formula, system, functional, remark, result
CH3CH2OH adsorbed on Ru(0001) with a precoverage of 5.9 CH3 nm⁻², slab cell with a surface area of 1.02 nm², r²SCAN+rVV10//rev-vdW-DF2, the same calculation in rev-vdW-DF2 missed its lab check on clean surfaces, energy of adsorption (negative = exothermic) -0.56 eV
H interstitial defect in amorphous SnO2, "156-atom supercell, sample 6, EF at the CBM, referenced to ½H2", DFT (r2SCAN), "a learned potential made the glass; the activation energy is too high, to judge by measurements on In-Ga-Zn oxides", "formation plus migration energy for long-range diffusion, from the lowest-energy site, charge state +1 -0.72 eV"